compound; system; functional; remark; result
clean c-TaN(100) with a distorted structure; "surface Ta atom (bonded to H and 5 N; 0.5 Å below the adsorbate-free surface's top heavy atom) beside adsorbed atomic H, surface concentration Γ = 0.65 nm⁻²"; RPBE ΔSCF on r2SCAN+rVV10 geometries; "its lab check passed, but had no case like this; the thin slab distorts; the surface is metastable, as it has a lower form; the slab is probably too thin, so it may be 0.4 eV off; its calibration, in a metal, may not carry over"; Ta 4f7/2 BE (vs. EF, one-point calibration to experiment) 23.56 eV
bare Ta(110); "surface Ta atom (bonded to 10 Ta, and to 2 C and 2 O of the adsorbate; level with the adsorbate-free surface's top heavy atom; one of 2 alike) beside the adsorbed product of the step W(CO)5* → W(CO)4* + CO* (earlier: W(CO)6 dissociates at its bond to CO), coverage 0.81 per nm²"; r2SCAN ΔSCF on r2SCAN+rVV10 geometries; "its lab check passed, but had no case like this; the product may have lower forms"; "Ta 4f7/2 BE (vs. EF, one-point calibration to experiment) 22.37 eV; tantalum 4f7/2 core-electron binding energy shift (ΔCEBE) from the same level in the substrate 0.80 eV; Ta 4f7/2 initial-state shift vs. the substrate line 0.75 eV; ΔBE_final(Ta 4f7/2) vs. substrate peak 0.05 eV"